First-principles data

CdSnSb2 (11-20) in R3m, t_film = 7.1 Å; DFT-PBE; average nearest-neighbour interatomic distance 2.828 Å; slab thickness between the outermost nuclei 5.423 Å; minimum interatomic distance 2.790 Å
PdPt2Co3O6 (010) in C2/m, t_film = 8.4 Å; DFT (LDA); electronic density of states near the Fermi level (within about 0.2 eV) 0.621 states/eV per atom; degree of spin polarisation around EF -26.47 %; highest spin moment of any atom 1.448 μB
RbThCuS3 in Cmcm, neutral vacancy on the copper sublattice, vs. pure elements, 36 atoms/cell; SevenNet-l3i5 (machine-learned potential); E_form 0.70 eV
SnGe in P-3m1, (10-10) surface, 3.7 Å film, hydrogen-capped; DFT (r2SCAN); excess energy per unit surface area vs. the bulk and free H2 molecules 0.279 J/m2
Li2AuP (0001) in P63/mmc, t_film = 15.6 Å; DFT-PBE; electronic density of states near the Fermi level (within about 0.2 eV) 0.075 states/eV per atom
WSSe in P-3m1, sheet, 1 layer; DFT (r2SCAN) (remark: doubtful); valence band maximum below the vacuum level 5.24 eV
NbS2 in P42/mnm, (100) surface, 6.0 Å film; DFT (LDA); E_vac − EF 5.39 eV
ordered W0.5Mo0.5S0.75Se1.25 in P3m1, iron-on-molybdenum substitution (site 1 of 2), sublattice concentration 1/6; DFT (LDA) (remark: doubtful: it includes the strain energy of another functional's geometry); energy of substitution 2.65 eV